{"formula": "InGaZnO4 (amorphous, quench rate = 270 K/ps)", "case": "O atom (bonded to 3 In and 1 Ga at 1.84 to 2.31 Å), quenched structure 4, no defects", "xc": "LAK on r²SCAN geometries", "remark": "such values missed their lab check; a learned potential made the glass", "quadrupole coupling C_Q of ¹⁷O [MHz]": 2.96}